DFT results

When the homogeneous gas reaction in which Hf(CH₃O)₄ and AlH₃ swap ligands to yield HfH(CH₃O)₃ and AlH₂(CH₃O) is calculated with ωB97M-V//ωB97X-D3(BJ), the Eckart tunneling factor at the highest transition state (100 °C) is 1, the Eckart tunneling factor at the highest transition state (200 °C) is 1, the Eckart tunneling factor at the highest transition state (300 °C) is 1 and the Eckart tunneling factor at the highest transition state (400 °C) is 1.
When an N atom (bonded to 2 C and Zr; N-C 1.43 Å, N-Zr 2.08 Å) of intact adsorbed Zr(NMe2)4 on clean RuAl(110) (θ = 1.00 nm⁻²) is calculated with PBEsol ΔSCF on r2SCAN+rVV10 geometries (remark: not checked against measurements), the core-level N 1s binding-energy shift (relative to N bonded to 2 C and Zr in gaseous Zr(NMe2)4, after adding the adsorbate-free surface's work function) is -0.01 eV.
We ran transition-state theory on rev-vdW-DF2//r2SCAN+rVV10 on the reaction O-H* + Ru(tmm)(CO)3 → O-Ru(CO)3(tmm·H)* (Ru(tmm)(CO)3 = tricarbonyl(trimethylenemethane)ruthenium) at a full inhibitor layer of butanoic acid (bound by nPrCOOH + OH* → C4H7O2* + H2O; 3.4 per nm²), less one molecule per cell, on amorphous SiO₂ with 4.1 OH per 100 Å² of surface (1.45 nm² surface unit cell, gas-phase pressure of 10 Pa) (remark: not checked against measurements; an unconfirmed saddle; one patch of a glass that a learned potential made; the slab has a lower form; with estimated vibrations) and found that its Arrhenius activation energy of the reaction from the adsorbed state (250 °C) is 0.94 eV, its log10 of the rate constant of the reaction from the adsorbed state in s⁻¹ (250 °C) is 3.1, its log10 of the reverse rate constant in s⁻¹ (250 °C) is 3.8 and its log10 of the forward rate per site in s⁻¹, ignoring the reverse reaction (250 °C) is -6.1.
We ran PBEsol on HSE06 geometries on Y on Si's site in beta-Si3N4 (space group P63/m) (charge +1, spin 1, about Cs symmetry, nucleus: Si with 4 N at 1.69 to 1.78 Å, 1.78 Å from the atom with the most spin) and found that its net spin on the atom (in its Voronoi cell) is 0.002 electrons.